Computed values

Formula & Space group & Case & Theory & Result \\
\hline
orthorhombic Hf₃ZrN₄ & Cmmm, No. 65 & - & DFT (PBE) & longest N–X distance (X = first-shell neighbor) 2.311 Å \\
orthorhombic WMoN₂ & Imm2, No. 44 & -1% axial strain in the [010] direction & DFT (PBEsol) & longest N–X distance (X = first-shell neighbor) 2.172 Å; mean ε_trans 0.284 % \\
monoclinic YSc₄GaN₆ & Cm, No. 8 & +0.5% (100) biaxial strain & r2SCAN meta-GGA & longest N–X distance (X = first-shell neighbor) 2.591 Å; perpendicular strain ε⊥ along the (100) normal -0.223 % \\
In2Al2N3P & Pmm2 & -1.5% uniaxial strain along [100] & DFT-LDA & longest N–X distance (X = first-shell neighbor) 2.168 Å; mean ε_trans 0.509 % \\